Zn4InScO7 (No. 194), (0001) plane strained biaxially by +1% by r²SCAN → energy relative to the unstrained cell 2.225 meV/atom, mean in-plane stress, positive in tension 2.971 GPa
ordered SnS1.75Se0.25 (No. 160), (0001) plane strained biaxially by +3.6% by MACE-MPA-0+D3(BJ) (machine-learned potential) → energy relative to the unstrained cell 17.49 meV/atom, mean in-plane stress, positive in tension 3.109 GPa
SrFeNO2 (No. 123), +2% (001) biaxial strain, out-of-plane dimension fixed by SevenNet-0 (machine-learned potential) → energy relative to the unstrained cell 6.236 meV/atom, mean in-plane stress, positive in tension 4.332 GPa
Cs2NaBiI6 (Fm-3m), -1.5% biaxial strain in the (111) plane by GGA-PBE → energy relative to the unstrained cell 1.183 meV/atom, mean in-plane stress, positive in tension -0.248 GPa
ordered Sr0.5Ba0.5ZrO3 (No. 123), +0.75% strain applied along the [100] axis by r²SCAN → energy relative to the unstrained cell 0.672 meV/atom, uniaxial stress, positive in tension 2.157 GPa
GeBi2Sb2Te7 (No. 164), +1% (0001) biaxial strain, out-of-plane dimension fixed by rev-vdW-DF2 → energy relative to the unstrained cell 1.558 meV/atom, mean in-plane stress, positive in tension 0.920 GPa
Ag2Se (No. 225), (001) plane strained biaxially by +1.2% by r²SCAN → energy relative to the unstrained cell 0.123 meV/atom, mean in-plane stress, positive in tension 0.128 GPa
Pt5InP (No. 123), (110) plane strained biaxially by +1% by PET-MAD-S 1.6 (machine-learned potential) → energy relative to the unstrained cell 3.123 meV/atom, mean in-plane stress, positive in tension 3.212 GPa